First-principles data

WMo3S2Se6 [Cm], neutral Se vacancy (site 5 of 6), 24-atom cell, from the pure elements by optB88-vdW (remark: doubtful: it includes the strain energy of another functional's geometry) → energy of formation 2.82 eV
Ga2Al5As5Sb2 [R3m], neutral Sb-on-As antisite (site 5 of 5), 42-atom cell, from the pure elements by PET-MAD-S 1.6 (machine-learned potential) → energy of formation 0.74 eV
R8 Ge [R-3, rhombohedral], neutral single vacancy (site 1 of 2), pure-element reservoirs, 32-atom supercell by PBE → energy of formation 1.23 eV
IrPt7 intermetallic [Cmmm, orthorhombic], neutral vacancy on the iridium sublattice, Pt-rich environment, 32 atoms per supercell by r2SCAN (remark: doubtful: it includes the strain energy of another functional's geometry) → energy of formation 0.47 eV
Cl2Li5P [P2/m, monoclinic], neutral vacancy on the lithium sublattice (site 1 of 5), pure-element reservoirs, 32-atom supercell by PBEsol → energy of formation 1.98 eV
zinc indium sulfide ZnIn2S4 [I4_1/amd, tetragonal], neutral vacancy on the sulfur sublattice, pure-element reservoirs, 28-atom supercell by MACE-MPA-0 (machine-learned potential) → energy of formation 2.49 eV
ordered InAs0.5P0.5 [P-4m2, tetragonal], neutral vacancy on the indium sublattice, pure-element reservoirs, 32-atom supercell by r2SCAN (remark: doubtful: it includes the strain energy of another functional's geometry) → energy of formation 4.34 eV
Li2CdPd intermetallic [Fm-3m, cubic], neutral vacancy on the palladium sublattice, pure-element reservoirs, 32-atom supercell by r2SCAN → energy of formation 1.19 eV